DFT results

When tetragonal Sr-Au-Ga-Al compound Sr2Au3GaAl4 (space group No. 115) is calculated with r2SCAN, the mean atoms-in-molecules (AIM) basin volume for Sr is 18.7 Å³, the mean atoms-in-molecules (AIM) basin volume for Au is 35.3 Å³, the mean atoms-in-molecules (AIM) basin volume for Ga is 24.6 Å³ and the mean atoms-in-molecules (AIM) basin volume for Al is 10.9 Å³.
When triclinic Ag3FeF8 (silver iron fluoride) (space group No. 1) is calculated with r2SCAN+U, the modulus of rigidity (G) is 9.5 GPa, the Young's modulus is 26.1 GPa, the Poisson's ratio is 0.37, the crystallographic density D_x is 4.47 g/cc, the bulk modulus is 28.5 GPa and the universal elastic anisotropy index is 2.3.